{"formula": "perovskite VScO3", "xc": "r2SCANh", "computed electronic band gap [eV]": 1.89}
{"formula": "lithium aluminum fluoride (Li3AlF6)", "sg": "P21/c, #14", "xc": "r2SCAN0", "computed electronic band gap [eV]": 12.35}
{"formula": "Ir3Cu5 intermetallic", "sg": "P4132, #213", "xc": "r2SCAN", "net magnetization [μB/atom]": 0.00}
{"formula": "Ga3WN5", "sg": "Cmc21", "xc": "r2SCAN", "volume per atom [Å³/atom]": 14.2}